DFT results

Compound & Case & Method & Remark & O 1s core-level binding energy (CLBE, from the surface's pre-adsorption vacuum level, aligned to one measured peak) [eV] & XPS chemical shift of O 1s from the substrate component [eV] & Initial-state term of ΔE$_B$(O 1s) relative to the substrate line [eV] & ΔBE_final(O 1s) vs. substrate peak [eV] \\
\hline
non-crystalline SiO$_2$ carrying 4.1 OH per nm² of surface & surface O atom (bonded to Si, and to Si of the adsorbate; 0.4 Å below the adsorbate-free surface's top heavy atom) beside the adsorbed product of the step O-H* + SiH2(NEt2)2 → O-SiH2(NEt2)* + HNEt2, adsorption density 0.69 nm⁻² & r2SCAN ΔSCF on r2SCAN+rVV10 geometries & its lab check passed, but had no case like this; one small patch, and a learned potential made the glass; the surface is metastable, as it has a lower form; the product may have lower forms & 538.13 & -0.08 & -0.11 & 0.03 \\